Computed values

Calculations on the aqueous species Ce(C₂H₃O₂)(OH)(H₂O)₅⁺ (dodecahedral, doublet, ligand bound by 2 carboxyl O; ligand, in any protonation state: acetate) with B3LYP-D4/C-PCM with 12 explicit outer waters yield an average Ce–O(carboxyl) bond length of 2.646 Å, a mean bond length ⟨Ce–OH⟩ of 2.346 Å, a mean Ce–O(aqua) distance of 2.589 Å, a number of H-bonds donated by the solute to the outer waters of 9 and a number of H-bonds accepted from outer-shell waters of 6.
Calculations on aqueous [Ce(C3H2O4)(H2O)8]⁺ (tricapped trigonal prismatic, doublet, ligand bound by 1 carboxyl O; ligand, in any protonation state: malonate) with B3LYP-D4/C-PCM with 12 explicit outer waters yield an average Ce–O(carboxyl) bond length of 2.431 Å, a mean Ce–O(aqua) distance of 2.647 Å, a number of H-bonds donated by the solute to the outer waters of 10 and a number of H-bonds accepted from outer-shell waters of 9.